First-principles data

- CdIn₄P₄S (space group R3m), conduction electrons: r2SCAN + spin-orbit coupling Seebeck coefficient α for a doping density of 1e+18/cm³ at 900 K -345 uV/K, Seebeck coefficient α for a doping density of 1e+19/cm³ at 900 K -168 uV/K, Seebeck coefficient α for a doping density of 1e+20/cm³ at 900 K -65 uV/K